Computed values

- CrVO4-type InPO$_{4}$ (Cmcm), temperature: 300: Boltzmann equation in PET-MAD, on a structure that the potential relaxed and DFT didn't proportion of lattice thermal conductivity due to interband phonon tunnelling at 300 K (Boltzmann transport, machine-learned interatomic potential) 2 %, 4-phonon scattering normalised by total scattering for heat-transporting modes at 300 K (phonon Boltzmann equation, MLFF) 8 %, κ-weighted median phonon MFP (MLIP, BTE, 300 K) 35.7 nm
- La$_{2}$O$_{2}$Se (I4/mmm), temperature: 300: Boltzmann equation in PET-MAD, on a structure that the potential relaxed and DFT didn't proportion of lattice thermal conductivity due to interband phonon tunnelling at 300 K (Boltzmann transport, machine-learned interatomic potential) 1 %, 4-phonon scattering normalised by total scattering for heat-transporting modes at 300 K (phonon Boltzmann equation, MLFF) 12 %, κ-weighted median phonon MFP (MLIP, BTE, 300 K) 21.3 nm
- BaGa$_{2}$Te$_{4}$ (Cccm), temperature: 300: Boltzmann equation in PET-MAD, on a structure that the potential relaxed and DFT didn't proportion of lattice thermal conductivity due to interband phonon tunnelling at 300 K (Boltzmann transport, machine-learned interatomic potential) 5 %, 4-phonon scattering normalised by total scattering for heat-transporting modes at 300 K (phonon Boltzmann equation, MLFF) 8 %, κ-weighted median phonon MFP (MLIP, BTE, 300 K) 22.2 nm
- Cs$_{3}$TaO$_{8}$ (I$\bar{4}$2m), temperature: 300: Boltzmann equation in PET-MAD, on a structure that the potential relaxed and DFT didn't proportion of lattice thermal conductivity due to interband phonon tunnelling at 300 K (Boltzmann transport, machine-learned interatomic potential) 21 %, 4-phonon scattering normalised by total scattering for heat-transporting modes at 300 K (phonon Boltzmann equation, MLFF) 14 %, κ-weighted median phonon MFP (MLIP, BTE, 300 K) 7.6 nm
- antiperovskite Sr3SbN (Pm-3m), temperature: 300: Boltzmann equation in PET-MAD, on a structure that the potential relaxed and DFT didn't proportion of lattice thermal conductivity due to interband phonon tunnelling at 300 K (Boltzmann transport, machine-learned interatomic potential) 8 %, 4-phonon scattering normalised by total scattering for heat-transporting modes at 300 K (phonon Boltzmann equation, MLFF) 13 %, κ-weighted median phonon MFP (MLIP, BTE, 300 K) 4.1 nm
- TiFeOsSi (P4/nmm), temperature: 300: Boltzmann equation in PET-OMat, on a structure that the potential relaxed and DFT didn't proportion of lattice thermal conductivity due to interband phonon tunnelling at 300 K (Boltzmann transport, machine-learned interatomic potential) 1 %, 4-phonon scattering normalised by total scattering for heat-transporting modes at 300 K (phonon Boltzmann equation, MLFF) 4 %, κ-weighted median phonon MFP (MLIP, BTE, 300 K) 24.2 nm